First-principles data

r2SCAN with semicore states predicts that an In atom (bonded to 6 O at 2.07 to 2.42 Å) in a-InGaZnO$_{4}$ cooled at a rate of 270 × 10¹² K/s (defect-free, quenched sample 7) (remark: such values missed their lab check, which had only other elements; a learned potential made the glass) has a quadrupole coupling C_Q of ¹¹⁵In of -278 MHz.